Computed values

crystal  space group  case  method  density of electronic states g(E) within roughly 0.2 eV on either side of the Fermi level [states/eV per atom]
NiAl6  R-3  (10-10) face, 10.5 Å thick film  PBEsol  0.396
Ca3ZrPd4  P4/mmm  (110) face, 4.8 Å thick film  r2SCAN  0.510